First-principles data

[PBE] TiGeO4 (space group Cmmm), +1.6% biaxial strain in the (001) plane, other dimensions held (remark: without LO-TO splitting): highest optical phonon frequency at Γ = 736 cm-1
[LDA] Si2GeSn (space group P-4m2), +2.4% biaxial strain in the (001) plane: relative change in the (001) interplanar spacing = -2.058 %
[PBEsol] ScZn2S3F (space group P-6m2, #187): mean atomic volume = 15.2 Å³/atom
[PBEsol] Li2NbBiO6 (space group R-3, #148), +1.5% uniaxial strain along [0001], other dimensions held: hole effective mass (harmonic mean over directions) = 2.005 m₀, strain energy per atom = 1.329 meV atom⁻¹, uniaxial stress σ (positive in tension) = 3.041 GPa
[PBE+D3(BJ)] Bi3Sb3SeS2Te6, two-dimensional crystal, +0.8% biaxial strain in its plane (remark: doubtful): E_vac − E_VBM = 5.10 eV
[PBEsol] Hf2VN3 (space group P2/m, #10), +1.2% biaxial strain in the (001) plane: net spin moment = 0.24 μB/atom
[PBE] Mg2CdZn3O6 (space group P3m1, #156), +2% biaxial strain in the (11-20) plane, other dimensions held: hole effective mass (harmonic mean over directions) = 1.175 m₀, strain energy per atom = 8.497 meV atom⁻¹, mean in-plane stress σ∥ (positive = tensile) = 6.493 GPa
[mBJ] H2ZnSO5 (space group P-1), -2.4% biaxial strain in the (100) plane (remark: doubtful: the differences between the cells may be largely numerical noise or rounding): electron band mass = 0.56 m₀
[PBE+rVV10L] Ni3Al4 (space group C2/m, #12), +2% uniaxial strain along [010], other dimensions held: theoretical bandgap = 0.00 eV
[PET-OMat-S (machine-learned potential)] Fe4Co (space group Fmmm, #69), +3% uniaxial strain along [100]: mean atomic volume = 11.6 Å³/atom
[PET-MAD-S 1.6 (machine-learned potential)] Pd3TeSe5 (space group P31m, #157) (remark: without LO-TO splitting): highest optical phonon frequency at Γ = 221 cm-1
[PET-OMat-S (machine-learned potential)] InGa2N3 (space group P3m1, #156), +1% biaxial strain in the (0001) plane: strain energy per atom = 2.607 meV atom⁻¹, mean in-plane stress σ∥ (positive = tensile) = 3.061 GPa
[PBE+D3(BJ)] copper diiodide (space group P4/mmm, #123): mean atomic volume = 37.4 Å³/atom
[r2SCAN] Pb2HfZrO6 (space group I4mm, #107): mean atomic volume = 14.4 Å³/atom
[revPBE] SrHf2W2S6 (space group P4/mmm): DOS near EF (about ±0.4 eV) = 0.289 states/eV per atom
[PBE0] samarium metaborate (space group C2/c, #15): maximum atom-resolved spin moment = 4.895 Bohr magnetons
[PBE] strontium titanium oxide (space group Amm2, #38), +1.5% uniaxial strain along [001]: strain energy per atom = 1.294 meV atom⁻¹, uniaxial stress σ (positive in tension) = 2.469 GPa
[PBEsol] Tl2MgZnH6 (space group Fm-3m), +0.8% biaxial strain in the (110) plane: ρ_calc = 6.946 g/cm^3, average nearest-neighbor distance = 2.056 Å, shortest bond length from Tl to its first coordination sphere = 2.752 Å, longest Tl bond length in the first coordination shell = 2.787 Å, relative change in the (110) interplanar spacing = -0.441 %
[PBEsol] Mg2GeSiN4 (space group Pc, #7): electron band mass = 0.30 m₀
[LDA] ZrTiSi2 (space group Pmm2), at 15 GPa: DOS near EF (about ±0.2 eV) = 0.470 states/eV per atom, mean Fermi speed = 5.397 10⁵ m/s
[PBE+U] La3GdO4Cl4 (space group Pmm2, #25): maximum atom-resolved spin moment = 6.840 Bohr magnetons
[HSE06] PbGe4STe4 (space group R3m): theoretical bandgap = 1.09 eV
[LAK] MoNbCo4 (space group F-43m, #216): DOS near EF (about ±0.2 eV) = 1.619 states/eV per atom
[r2SCAN] rock-salt VC (space group Fm-3m), -1% biaxial strain in the (001) plane: DOS near EF (about ±0.2 eV) = 0.530 states/eV per atom, mean Fermi speed = 4.958 10⁵ m/s, strain energy per atom = 4.373 meV atom⁻¹, mean in-plane stress σ∥ (positive = tensile) = -7.957 GPa